First-principles data

Formula	Symmetry	Theory	Remark	ΔE$_f$ [eV/atom]
AlBNP	P3m1	DFT (PBEsol)	-	-0.82
Y4Sb2Te3	P-43m	DFT (PBE)	-	-0.78
PbSe$_8$Ta$_2$Ti	Cm	DFT (PBE)	doubtful: it includes the strain energy of another functional's geometry	-0.58
Ag2NiSn	Fm-3m	DFT (PBE)	-	0.17
OPbS	P4/nmm	PBE+D3(BJ)	-	-0.30
Co$_{12}$Ge$_7$Y$_2$	P-6	DFT (PBE)	-	-0.33
Nb2GeO6	P-3m1	DFT (PBEsol)	-	-2.24
B$_4$Co$_3$O$_{12}$Y	R32	PBE+U	-	-2.37
ClIn$_2$Sb	P-6m2	rev-vdW-DF2	-	-0.28
Zn3PbO4	R3m	DFT (LDA)	doubtful: it includes the strain energy of another functional's geometry	-1.54
AsBiGaIn	P3m1	SevenNet-l3i5 (machine-learned potential)	-	-0.03
LiIr2Tl	P63/mmc	DFT (PBE)	doubtful: it includes the strain energy of another functional's geometry	0.35
AsLi$_2$O$_6$Ta	P4/m	DFT (PBE)	-	-1.92
LaCeH6	R-3m, no. 166	DFT (PBE)	-	-0.52
HgCdSeTe	P4/mmm	PET-OMat-S (machine-learned potential)	-	-0.18
NbS$_4$Sb	P-6m2	DFT (LDA)	-	-0.73